Calculated properties

HSE predicts that Al1 Nb1 Ni2 (P4/mmm, #123) (remark: without LO-TO splitting) has a highest Γ-point phonon frequency of 321 1/cm.

GGA-PBEsol gives ordered Cd0.5Hg0.25Zn0.25S (R3m, #160) (ε = +3% along [1-100], all other strain components zero) (remark: without LO-TO splitting) a highest Γ-point phonon frequency of 309 1/cm.